compound; system; method; remark; result
hydrogen interstitial (H_i) in amorphous Ga-Zn oxide with Ga:Zn = 2:1; charge -1, with H bonded to Ga at 1.61 Å, Zn at 2.11 Å, and 2.38 Å from the nearest O; r2SCAN; "a learned potential made the glass; this method's wavenumbers just missed their lab check"; "highest H vibrational frequency in the harmonic approximation 1704 cm-1; Bader charge on H -0.46 e"
non-crystalline In–Ga–Zn oxide with [In]:[Ga]:[Zn] = 1:3:2; Ga atom (bonded to 4 O at 1.83 to 1.85 Å), defect-free, quenched sample 3; LAK on r²SCAN geometries; "such values missed their lab check; a learned potential made the glass"; ⁷¹Ga quadrupole coupling C_Q (eQV_zz/h) 15.8 MHz
substitutional S on the Al site at the Σ5(210)[001] symmetric tilt grain boundary of CsCl-type RuAl; 0.84 solute atoms per nm²; RPBE; not checked against measurements; segregation energy at the most favourable site relative to the corresponding bulk RuAl site, negative if bound -1.01 eV
Si_db + F (site back-bonded to three Si) near the interface of a HfO2 film on a Si(001) substrate; 0.6 Å into the Si from interface 1, the upper (001) face of Si against HfO2; HSE06; "one site in one model; the site was built around H, so may be tight; a lower structure may be missing; not checked against measurements"; "binding energy Eb vs. F_i located 7.9 Å into the Si (EF at mid-gap of Si, positive = bound) 2.67 eV; fluorine binding energy relative to its interstitial position 7.9 Å into the silicon (Fermi energy at the conduction-band minimum of Si, positive if favourable) 2.45 eV"